DFT results

Within r2SCAN+rVV10, Ag1 Ga5 S8 (P-42m, tetragonal) is found to have a volume of 21.3 Å³ per atom.
Li4 Mo4 N7 (R3m, rhombohedral) was studied in r²SCAN, where its density equals 5.50 g/cm³, its cohesive energy equals 4.80 eV/atom and its states at Fermi level equals 0.306 per eV per atom.
Within r²SCAN, the (11-20) surface of Ge5 Ir5 Li3 Ru3 Sn3 Ta8 (R3m, rhombohedral) is found to have a work function of 3.78 eV.
Within r²SCAN, Cu7Sn6Bi2 (P-3m1) is found to have a bulk modulus of 71 GPa.
Within r2SCAN+rVV10, Ba1 In2 Te4 (Cccm, orthorhombic) is found to have an energy of formation of -0.94 eV per atom.
Ti2Co3Ni3 (P63/mmc) was studied in r²SCAN, where its theoretical band gap equals 0.00 eV.
Ni2N (P42/mnm) was studied in r²SCAN, where its density equals 7.61 g/cm³, its energy above competing phases equals 222 meV/atom, its cohesive energy equals 4.48 eV/atom and its states at Fermi level equals 1.00 per eV per atom.
In2 N9 W6 (P-62m, hexagonal) was studied in r²SCAN, where its net moment equals 0.00 μB per atom.
Sr5Ta6O20 (P-1) was studied in r2SCAN+rVV10, where its volume equals 13.7 Å³ per atom.
Zr2N2Te (P-3m1) was studied in r2SCAN+rVV10, where its energy of formation equals -1.70 eV per atom.
Within r2SCAN, against HSE06's band edges, a N_O center in Na2 O2 Pt1 (Immm, orthorhombic) is found to have a defect's donor level, below the conduction-band bottom of 2.54 eV, a dopant acceptor level above the valence-band top of 1.99 eV and a defect's deepest level, from the nearer band edge of 1.10 eV.
Within HSE, Ge23 Hg4 (Pm-3n, cubic) is found to have a theoretical least direct gap of 1.04 eV and a theoretical band gap with spin-orbit coupling of 0.75 eV.
Within r2SCAN with spin-orbit coupling, lead tetraborate (Pmn21, orthorhombic) is found to have a share of Rashba's pattern in the conduction edge's spins in r2SCAN of 0.00 % and a valley splitting of the valence edge in r2SCAN of 0.000 meV.
Within HSE06 with spin-orbit coupling, C2 Pb1 Si1 (I-42d, tetragonal) is found to have a theoretical band gap of 2.22 eV.
Within r²SCAN, the (010) surface of β-bismuth tantalate is found to have a surface energy of 0.67 J/m².
Within r²SCAN, Hf16 Mg15 N32 Zr1 (P-4m2, tetragonal) is found to have a bulk modulus of 213 GPa.
Within r2SCAN+rVV10, the (012) surface of alpha′-tetraphosphorus triselenide is found to have a surface energy of 0.17 J/m².
Mg2 N1 Na1 Zr2 (P-3m1, trigonal) was studied in r²SCAN, where its share of the equilibrium shape on its main form of face equals 49 %, its elongation of the equilibrium shape equals 1, its sphericity of the equilibrium shape equals 0.82 and its formation energy of a 5 nm particle equals -0.482 eV per atom.
Within r²SCAN, the (110) surface of TiNiZn2 (F-43m) (no spin) is found to have a work function of 4.37 eV.
F2 Mg3 N2 Nd6 O2 Se6 (P-1, triclinic) was studied in r²SCAN, where its energy of formation equals -2.46 eV per atom.
Within r²SCAN, GeO(SO4) (C2/c) is found to have a volume of 11.1 Å³ per atom.
Within r2SCAN+rVV10, against HSE06's band edges, interstitial H in TeSe2 (C2) is found to have a defect's donor level, below the conduction-band bottom of 0.57 eV, a defect's acceptor level, above the valence-band top of 0.75 eV, a defect's deepest level, from the nearer band edge of 0.57 eV and a formation energy of interstitial H⁺ at the valence-band top of 0.97 eV.
Within GGA-PBEsol, the (20-21) surface of Os3 P2 Si1 Zr3 (P-62m, hexagonal) is found to have a work function of 4.19 eV.
O8 Sb2 W1 (Cmcm, orthorhombic) was studied in r2SCAN+rVV10, where its density equals 6.18 g/cm³ and its cohesive energy equals 5.02 eV/atom.